Simulation summary

We ran MACE-MPA-0 (machine-learned potential) on corundum-type indium oxide (R-3c) (shear strain of +0.75% between the [0001] and [1-100] directions) and found that its E_strain is 0.140 meV atom⁻¹ and its shear stress σs is 0.451 GPa.
We ran MACE-MPA-0+D3(BJ) (machine-learned potential) on zirconium disulfide (ZrS2) (P63mc) ((0001) in-plane biaxial strain of +1%, no out-of-plane cell relaxation) and found that its E_strain is 2.444 meV atom⁻¹ and its mean in-plane stress (negative in compression) is 1.692 GPa.
We ran DFT (r2SCAN) on chalcopyrite cadmium germanium arsenide (+0.75% equibiaxial strain in (110)) and found that its E_strain is 0.958 meV atom⁻¹ and its mean in-plane stress (negative in compression) is 0.846 GPa.
When TiNbN2 (P4/mmm) (-1.6% equibiaxial strain in (001)) is calculated with mBEEF (remark: doubtful), the E_strain is 11.73 meV atom⁻¹.
We ran DFT-PBEsol on Bi3SbV4O16 (P2) ((100) in-plane biaxial strain of +1.6%, no out-of-plane cell relaxation) and found that its E_strain is 2.881 meV atom⁻¹ and its mean in-plane stress (negative in compression) is 2.559 GPa.
When orthorhombic lanthanum indate (-1.2% equibiaxial strain in (001)) is calculated with PET-OMAD-S (machine-learned potential), the E_strain is 2.708 meV atom⁻¹ and the mean in-plane stress (negative in compression) is -2.620 GPa.
When Cd2Hg2STe3 (P3m1) (+0.5% equibiaxial strain in (0001)) is calculated with SevenNet-0 (machine-learned potential), the E_strain is 0.270 meV atom⁻¹ and the mean in-plane stress (negative in compression) is 0.254 GPa.
When Mg7S5Se2 (R-3m) (-0.8% equibiaxial strain in (0001)) is calculated with MACE-MPA-0 (machine-learned potential), the E_strain is 1.171 meV atom⁻¹ and the mean in-plane stress (negative in compression) is -1.281 GPa.
When Nb12O29 (C2/m) (+0.8% equibiaxial strain in (100)) is calculated with SevenNet-l3i5 (machine-learned potential), the E_strain is 1.341 meV atom⁻¹ and the mean in-plane stress (negative in compression) is 1.826 GPa.
We ran r²SCAN+D3(BJ) on COSe (R3m) (+3% biaxial strain in the (10-10) plane) and found that its E_strain is 2.182 meV atom⁻¹ and its mean in-plane stress (negative in compression) is 0.444 GPa.
When RuCu3Al6 (P3m1) (shear strain of +3.6% between the [1-100] and [0001] directions) is calculated with PET-MAD-S 1.6 (machine-learned potential), the E_strain is 4.309 meV atom⁻¹ and the shear stress σs is 2.517 GPa.
We ran SevenNet-0+D3(BJ) (machine-learned potential) on In5AlP4As2 (P3m1) ((11-20) in-plane biaxial strain of +3%, no out-of-plane cell relaxation) and found that its E_strain is 18.24 meV atom⁻¹ and its mean in-plane stress (negative in compression) is 3.566 GPa.
When V3CP (Cmcm) ((001) in-plane biaxial strain of +1%, no out-of-plane cell relaxation) is calculated with PET-OMat-S (machine-learned potential), the E_strain is 3.208 meV atom⁻¹ and the mean in-plane stress (negative in compression) is 4.420 GPa.
We ran PET-OMat-S (machine-learned potential) on WAl8 (I4/mmm) (+1% biaxial strain in the (001) plane) and found that its E_strain is 1.492 meV atom⁻¹ and its mean in-plane stress (negative in compression) is 1.473 GPa.
We ran r²SCAN+D4 on Fr2AsOF5 (I4mm) (-0.8% [110] uniaxial strain) and found that its E_strain is 0.072 meV atom⁻¹ and its longitudinal stress in uniaxial tension (+) or compression (−) is -0.132 GPa.
When CoPtCu5 (R3m) (+1.2% biaxial strain in the (0001) plane) is calculated with DFT (r2SCAN) (remark: doubtful), the E_strain is 4.164 meV atom⁻¹.